Pd6CuAu2Zn3 in Cmmm
functional: HSE06 hybrid DFT
density of states within about 0.4 eV of the Fermi energy: 0.192 states/eV per atom
ω<sub>max</sub>(Γ) of the simulation cell: 213.6 cm⁻¹